compound & space group & case & theory & remark & result \\
\hline
TiSi & Pnma, no. 62 & vacancy-mediated germanium diffusion, on the Si site, paired with a V_Si, axes b < c < a & RPBE on r2SCAN geometries & not checked against measurements; activation energies built on it missed their lab check & activation energy for migration in the [100] direction 2.92 eV; upper bound on the 3D migration barrier 2.96 eV; peak energy of the highest impurity–vacancy exchange step, measured from the most strongly bound impurity–vacancy pair 2.51 eV \\
IrO$_{2}$ & P4$_{2}$/mnm, no. 136 & I trapped at a vacancy of O, I adjacent to 4 Ir and 6 O & RPBE on rescaled r2SCAN geometries & not checked against measurements; the small cell strains the interstitial, raising its energy & interstitial I–vacancy binding energy without zero-point correction (positive = attractive) 4.45 eV; vacancy trap binding energy for the iodine interstitial (attraction positive, r2SCAN ZPVE included) 4.45 eV \\
tetragonal TiBaO$_{3}$ & - & cerium-for-barium substitution & DD-RSH-CAM & the perfect host is probably unstable at 0 K & r$_{min}$(Ce–O), charge state q = +2 2.18 Å; off-center distance of the Ce dopant, charge state +2 0.60 Å; r$_{min}$(Ce–O), charge state q = +1 2.46 Å; off-center distance of the Ce dopant, charge state +1 0.27 Å; r$_{min}$(Ce–O), charge state q = 0 2.45 Å; off-center distance of the Ce dopant, charge state 0 0.28 Å \\
a-InGaZnO (In:Ga:Zn = 5:1:3) & - & O atom (bonded to 3 In and 1 Zn; 3.12 Å from the defect) at interstitial H (charge -1; as H on metal; nearest metals Zn at 1.7 Å, In at 1.9 Å, Zn at 2.5 Å, Ga at 2.9 Å and In at 3.2 Å) & r²SCAN & such values missed their lab check; a learned potential made the glass; usually not the lowest form at this charge & ¹⁷O QCC (C_Q) 2.66 MHz; asymmetry parameter η of the electric field gradient tensor 0.13 \\
α-quartz SiO$_{2}$ & P3$_{2}$21, no. 154 & germanium-for-silicon substitution next to an interstitial sodium atom, charge 0, spin 1/2, about C1 symmetry, nucleus: O with 2 Si at 1.61 Å, 3.63 Å from the atom with the most spin & HSE & this charge is never the stable one & isotropic ¹⁷O hyperfine constant A$_{iso}$ -7.13 MHz; axial component of the ¹⁷O hyperfine tensor, (A∥ − A$_{iso}$)/2 -0.93 MHz; ¹⁷O C$_{Q}$ -5.47 MHz; η$_{Q}$ 0.19; spin density integrated over the atom's Voronoi cell 0.019 electrons; integrated s spin density inside the atomic PAW sphere 0.001 electrons \\
a-InGaZnO (In:Ga:Zn = 10:1:1) & - & In atom (neighbours O at 2.10, 2.14, 2.14 and 2.21 Å; H at 1.80 Å; nearest metal In at 3.32 Å; 1.8 Å from the defect) at an O vacancy with one H 3.1 Å away (charge -1; as H on metal; the missing O was bonded to 4 In; the metals nearest to the vacant site are In at 1.7 Å, In at 1.9 Å, In at 2.2 Å, In at 3.1 Å and In at 3.7 Å) & r²SCAN & such values missed their lab check, which had only other elements; a learned potential made the glass; it may ionize in a larger cell; metals trap two of the electrons, and in HSE06 such forms are almost never as stable as charge +1 & QCC C_Q for In-115 -155 MHz; asymmetry parameter η of the electric field gradient tensor 0.77 \\
clean Ru(0001) & - & band of the in-plane vibration of H bonded to three Ru (the lower in wavenumber of 2 such; one mode per cell) at the reacting site before the step SiH3* → SiH2* + H* (earlier: SiH4 dissociates at its bond to H), 1.0 nm² supercell & GGA-PBEsol & such values missed their lab check in r2SCAN+rVV10; other bonds also changed, which the equation doesn't show & vibrational frequency in the harmonic approximation 715 cm⁻¹ \\
3C-SiC & F-43m & B on Si's site next to a vacancy of Si, 3C polytype, charge -1, spin 1, about Cs symmetry, nucleus: Si with 4 C at 1.85 to 1.90 Å, 3.72 Å from the atom with the most spin, mean of 4 alike & HSE & the ground state is unsure; may be spin-contaminated; the isotropic part lacks core polarization & isotropic HFCC of ²⁹Si 14.9 MHz; anisotropic HF interaction constant b for ²⁹Si (defined by A∥ = a + 2b) 0.34 MHz \\
solid Al(C8H7F3NO2)3 (C8H7F3NO2 has SMILES Cc1nc(C=C([O-])C(F)(F)F)oc1C) & - & molecular solid, SG Pbca, 8 f.u./cell & r2SCAN-D4//rev-vdW-DF2 & the same calculation in rev-vdW-DF2 missed its lab check on differences between like compounds & static sublimation energy without vibrational contributions 148.3 kJ/mol; estimated sublimation enthalpy ΔH$_{sub}$ at 298 K (static ΔE$_{sub}$ − 2RT) 143.4 kJ/mol; D4 London dispersion contribution to the sublimation energy (no vibrations) 93.8 kJ/mol \\
substitutional O on an As site near the Al$_{2}$O$_{3}$/In$_{0.5}$Ga$_{0.5}$As(001) interface with As-terminated In$_{0.5}$Ga$_{0.5}$As & - & at 4.4 Å into In$_{0.5}$Ga$_{0.5}$As off interface 1, the As-terminated In$_{0.5}$Ga$_{0.5}$As (001) upper face bordering Al$_{2}$O$_{3}$, with bonds to 2 Ga and 2 In & HSE & one site in one model; one charge is only metastable; this method missed its lab check; includes rebonding & trap energy E$_{T}$ − E$_{v}$ in In$_{0.5}$Ga$_{0.5}$As band-edge reference, vertical transition 0 → +1 0.16 eV; E(q = +1, geometry of q = 0) − E(q = +1, relaxed geometry) 0.52 eV; ΔQ (+1/0) 6.5 amu^½ Å \\
adsorbate-free anatase TiO$_{2}$(101) & - & ordered monolayer of the phosphonic acid C12H24F3O3P (R-PO(OH)2 → RPO3H* + H*, R = 12,12,12-trifluorododecyl, H* on a surface anion) & r2SCAN+rVV10 on rev-vdW-DF2 geometries & this kind of calculation missed its lab check; at one density or more, protons moved, so the layer isn't quite the equation's product & surface coverage that minimizes the energy per molecule (out of 2.58, 3.45 and 3.88) 2.58 molecules/nm² \\
breaking of the In-O bond in a cluster model of In$_{2}$O$_{3}$, InCl$_{2}$(H$_{2}$O)-OIn(OH)$_{2}$(H$_{2}$O), on reaction with OH⁻ in the aqueous phase & - & 3 extra explicit H2O, [etchant] = 1 M, hydrolysis pathway & r2SCAN-D4/SMD//B3LYP-D4 & this method missed its lab check; the change with temperature is unreliable; the metal has fewer neighbors than in many solids, so may react far more easily than its film; the metal may hold too few waters; ωB97M-V's barriers on metals are below measured ones; forms with a further bridge, which can be much lower, were left out & log10 of the per-bond transition state theory rate in s⁻¹ at 80 °C in 1 M etchant 8.8 \\